Computed values

HSE06 hybrid DFT gives Al3Ga3N5P (space group P1, triclinic) a median energy of the optical transitions of 8.271 eV and an energy of mixing from Al6N5P and Ga6N5P in the R3 structure of -6.235 meV/atom.
DFT (PBEsol) gives CaGe2O5 (space group P-1) a median energy of the optical transitions of 9.465 eV.
HSE06+BSE predicts that Ba2RaAl3Si3H3 (space group R3, rhombohedral) has a median energy of the optical transitions of 2.959 eV.
DFT (PBEsol) predicts that AgLiCdSiSe3S (space group P1) has a median energy of the optical transitions of 4.990 eV and an energy of mixing from AgLiCdSiS4 and AgLiCdSiSe4 in the I-4 structure of 1.599 meV/atom.
r2SCAN meta-GGA gives Tl3AgH4 (space group Imm2, orthorhombic) a median energy of the optical transitions of 3.012 eV.
r2SCAN meta-GGA predicts that LaCuS2 (space group R-3m) has a median energy of the optical transitions of 5.818 eV.
r2SCAN meta-GGA predicts that KAu2AsSe4 (space group I222, orthorhombic) has a median energy of the optical transitions of 4.454 eV.
HSE06 hybrid DFT predicts that ordered CaPb2Se1.5S1.5 (space group Pmmm, orthorhombic) has a median energy of the optical transitions of 4.380 eV.
r²SCAN+D3(BJ) predicts that BiSb7O4S8 (space group I4mm, tetragonal) has a median energy of the optical transitions of 1.788 eV and an energy of mixing from Bi2OS2 and Sb2OS2 in the P4/nmm structure of -11.99 meV/atom.
vdW-DF2 predicts that NaCl-type MgSe has a median energy of the optical transitions of 5.227 eV.
DFT (PBEsol) gives Li2AgVS3Se (space group Cm, monoclinic) a median energy of the optical transitions of 4.497 eV and an energy of mixing from Ag3VS3Se and Li3VS3Se in the R3m structure of -12.62 meV/atom.
mTASK predicts that ordered Mg2AgIn0.5Ga0.5S4 (space group Amm2, orthorhombic) has a median energy of the optical transitions of 8.802 eV.